Computed values

Q: What does DFT (LDA) give for the lithium magnesium sulfide Li2MgS2 (space group P-3m1, trigonal)?
A: The TD-DFT optical penetration depth δ_p at λ = 30.4 nm is 691.3 nm, the TD-DFT optical penetration depth δ_p at λ = 58.4 nm is 28.4 nm, the TD-DFT reflectivity R at λ = 30.4 nm is 0.10 %, the TD-DFT reflectivity R at λ = 58.4 nm is 5.1 % and the absorption length ratio L_abs(30.4 nm)/L_abs(58.4 nm) is 24.4.

Task: estimate the DFT (r2SCAN) result for Mg2Be2P2S (space group R-3m).
Answer: TD-DFT optical penetration depth δ_p at λ = 30.4 nm 372.7 nm, TD-DFT optical penetration depth δ_p at λ = 58.4 nm 37.5 nm, TD-DFT reflectivity R at λ = 30.4 nm 0.16 %, TD-DFT reflectivity R at λ = 58.4 nm 8.1 % and absorption length ratio L_abs(30.4 nm)/L_abs(58.4 nm) 9.9

Q: What does DFT (LDA) give for the osmium aluminum silicide Os2AlSi (space group Pmma, orthorhombic)?
A: The TD-DFT optical penetration depth δ_p at λ = 30.4 nm is 31.7 nm, the TD-DFT optical penetration depth δ_p at λ = 58.4 nm is 6.9 nm, the TD-DFT reflectivity R at λ = 30.4 nm is 0.90 % and the TD-DFT reflectivity R at λ = 58.4 nm is 37.6 %.

Q: What does DFT (r2SCAN) give for EuCN2 (space group Pnma)?
A: The TD-DFT optical penetration depth δ_p at λ = 30.4 nm is 19.5 nm, the TD-DFT optical penetration depth δ_p at λ = 58.4 nm is 16.8 nm, the TD-DFT reflectivity R at λ = 30.4 nm is 1.27 % and the TD-DFT reflectivity R at λ = 58.4 nm is 1.9 %.